First-principles data

CH2C(OH)CHCO on Ru(0001)
functional: rev-vdW-DF2
d(C_ads–Ru_surf), shortest: 2.07 Å
d(O_ads–Ru_surf), shortest: 2.08 Å
r_max(C–C), adsorbate-internal bonds: 1.46 Å
longest intra-adsorbate C-O bond length: 1.42 Å